Calculated properties

rev-vdW-DF2 run on SiH₂Cl₂* → SiHCl₂* + H* elementary reaction on Si-terminated IrSi ((011) facet, axes b < a < c) with an F precoverage of 5.1 per nm², lateral cell area: 1.57 nm² (remark: this method missed its lab check on clean surfaces' barriers; the clean surface's value is doubtful) finished: change in apparent activation energy relative to the clean surface, both measured from the gas phase = -0.10 eV
rev-vdW-DF2 run on reaction Cu(P(CH3)3)(acac)* → Cu(P(CH3)3)* + acac* on Al-terminated θ-CuAl2(001) precovered with 5.5 CH3 per nm², 1.83 nm² cell, acac: acetylacetonate (remark: this method missed its lab check on clean surfaces' barriers; the surface itself rearranges; the layer rearranges into a higher form than its reference, and a lower one may exist; only an estimate, as no saddle converged; the clean surface's value is doubtful) finished: change in apparent activation energy relative to the clean surface, both measured from the gas phase = 0.74 eV
r2SCAN+rVV10//rev-vdW-DF2 run on reaction Si2H6* + Cl* → SiH3SiH2* + HCl* on Ru/Si-terminated CsCl-type RuSi(110) precovered with 7.2 Cl per nm², lateral cell area: 0.97 nm² (remark: the same calculation in rev-vdW-DF2 missed its lab check on clean surfaces' barriers; the barrier may be far too high, as the path may not begin at the reactant's lowest pose; the layer rearranges into a higher form than its reference, and a lower one may exist; it binds differently on the clean surface) finished: change in apparent activation energy relative to the clean surface, both measured from the gas phase = 2.35 eV
r2SCAN+rVV10//rev-vdW-DF2 run on CO₂* → CO* + O* step on an Ir(211) surface pre-dosed with 9.1 CO per nm², lateral cell area: 1.09 nm² (remark: the same calculation in rev-vdW-DF2 missed its lab check on clean surfaces' barriers; it binds differently on the clean surface) finished: change in apparent activation energy relative to the clean surface, both measured from the gas phase = 1.04 eV